Simulation summary

## CeY3S6 (P21/m), (010) surface, 3.9 Å film
DFT (r2SCAN) results
surface formation energy: 0.53 J m⁻²

## SrLaCuTe3 (P21/m), (010) surface, 4.4 Å film
DFT (PBEsol) results
CBM depth below vacuum: 3.11 eV